{"compound": "AlIn5N2As3Sb", "space_group": "P1", "method": "r2SCAN", "formation energy [eV per atom]": -0.2}
{"compound": "Cd4TeSSe2", "space_group": "No. 8", "method": "PBE+D3(BJ)", "remark": "doubtful: it includes the strain energy of another functional's geometry", "formation energy [eV per atom]": -0.5}
{"compound": "LaY7O8H8", "space_group": "No. 99", "method": "PBE", "formation energy [eV per atom]": -2.3}
{"compound": "GaAl5P2As4", "space_group": "No. 8", "method": "PBE", "formation energy [eV per atom]": -0.5}
{"compound": "Zn4Se3Te", "space_group": "No. 156", "method": "r2SCAN+D3(BJ)", "remark": "doubtful: it includes the strain energy of another functional's geometry", "formation energy [eV per atom]": -0.7}
{"compound": "Ca6AsNSb2", "space_group": "No. 225", "method": "MACE-MPA-0 (machine-learned potential)", "formation energy [eV per atom]": -1.0}
{"compound": "CdZn5S3O3", "space_group": "No. 156", "method": "SevenNet-0 (machine-learned potential)", "formation energy [eV per atom]": -1.0}
{"compound": "BaNi2As2", "space_group": "No. 12", "method": "PBE", "formation energy [eV per atom]": -0.7}
{"compound": "Ge3C2", "space_group": "No. 8", "method": "PET-OMAD-S (machine-learned potential)", "formation energy [eV per atom]": 0.7}
{"compound": "alpha-SnO", "system": "sheet, 1 monolayer", "method": "rVV10", "remark": "doubtful: it includes the strain energy of another functional's geometry", "formation energy [eV per atom]": -1.3}
{"compound": "E-phase TiNiSi", "method": "PW91", "remark": "doubtful: it includes the strain energy of another functional's geometry", "formation energy [eV per atom]": -0.8}
{"compound": "SnSi3", "space_group": "No. 11", "method": "PBEsol", "formation energy [eV per atom]": 0.1}